Calculated properties

Mn$_2$RuO$_4$ (space group No. 64) | PBE+U | largest on-site spin moment 4.590 μ_B
In$_3$Al$_3$Sb$_3$PAs$_2$ (space group No. 8), P = 0.5 GPa | CHGNet 0.3.0 (machine-learned potential) (remark: doubtful: it relaxed to a cell whose proportions differ from the given one's by over 8%) | cell volume per atom 28.1 Å³/atom
Co$_4$GePb (space group No. 187) | DFT-PBE | mass density 10.63 g/cm^3 | average nearest-neighbor distance ⟨d$_{NN}$⟩ 2.424 angstrom | lattice parameter along the a axis 4.239 angstrom | unit-cell parameter c 5.174 angstrom | mean distance d$_{avg}$ of the 11 nearest atoms from the Pb site 2.676 angstrom
CsTe$_2$O$_6$ (space group No. 166) | DFT-PBE | bulk modulus B 100 GPa